1. fluorinated α-Al2O3(0001), with 10.2 F per nm², ligand transfer F* + B(CH3)3 → CH3* + BF(CH3)2, which hands CH3 to a top Al atom (originally bonded to 2 O and 2 F), 1.37 nm² cell: RPBE//r2SCAN+rVV10 (remark: not checked against measurements; the starting site has a lower form) relative energy of the most stable bound configuration found, referenced to the separated reactants 0.11 eV, ΔE from the most strongly bound state found to the isolated products -0.01 eV
2. (110) MgF2 surface, ligand transfer F* + AlCl3 → Cl* + AlFCl2, which hands Cl to a top Mg atom (originally bonded to 5 F), 1.58 nm² cell: RPBE//r2SCAN+rVV10 (remark: not checked against measurements) relative energy of the most stable bound configuration found, referenced to the separated reactants -0.97 eV
3. LaF3(0001), ligand transfer F* + HI → I* + HF, which hands I to a top La atom (originally bonded to 9 F), 1.33 nm² cell: HSE06-D3(BJ)//r2SCAN+rVV10 (remark: not checked against measurements) relative energy of the most stable bound configuration found, referenced to the separated reactants -1.01 eV
4. fluorinated (010)-oriented beta-phase Ga2O3, fluorine areal density 11.6×10¹⁴ cm⁻², ligand transfer F* + SiCl2(CH3)2 → Cl* + SiFCl(CH3)2, which hands Cl to a top Ga atom (originally bonded to 3 F and 2 O), 1.37 nm² cell: RPBE//r2SCAN+rVV10 (remark: not checked against measurements; the surface is metastable, as it has a lower form) relative energy of the most stable bound configuration found, referenced to the separated reactants -0.49 eV
5. α-AlF3(01-12) + 1 AlF3, ligand transfer F* + Sn(acac)2 → acac* + SnF(acac), which hands acac to the added Al atom (originally bonded to 5 F), 1.92 nm² cell: RPBE//r2SCAN+rVV10 (remark: not checked against measurements) relative energy of the most stable bound configuration found, referenced to the separated reactants -0.53 eV